Simulation summary

Within DFT (PBEsol), the step along [011] on the Al-ended (100) surface of nickel monoaluminide (space group #221) (unreconstructed, one layer high, from the vicinal (6 -1 1) surface with terraces 12.2 Å wide, second lowest-energy edge termination in PBEsol at midway chemical potentials, whose least coordinated atom is Al with 6 neighbours, stoichiometric) (remark: the same calculation in r2SCAN+rVV10 missed its lab check) is found to have an E_step per period along the step of 418 meV and a step energy per unit length of 103.2 meV/Å.